First-principles data

## ordered FeSn0.5Ge0.5 in P6/mmm, no. 191
DFT (r2SCAN) results
ΔEf: 0.06 eV atom⁻¹

## Fe1 Hf1 N1 S2 in P3m1, no. 156
r2SCAN+rVV10 results
ΔEf: -1.24 eV atom⁻¹

## N4 Na1 Ta1 W1 in P-1, no. 2
DFT (r2SCAN) results
ΔEf: -0.80 eV atom⁻¹

## Al1 Co2 Fe6 in R-3, no. 148
DFT (r2SCAN) results
ΔEf: -0.15 eV atom⁻¹